Crystal  System  Theory  Remark  NQCC C_Q for ¹⁷O [MHz]
amorphous-phase InGaZnO<sub>4</sub>  O atom (bonded to 1 In, 1 Ga and 2 Zn; 3.61 Å from the defect) at an O vacancy (charge 0; the missing O was bonded to 1 In and 3 Zn; nearest metals In at 1.6 Å, Zn at 1.8 Å, Zn at 2.2 Å, Zn at 2.6 Å and In at 3.2 Å)  HSE06 on r2SCAN geometries  such values missed their lab check; a learned potential made the glass  -3.16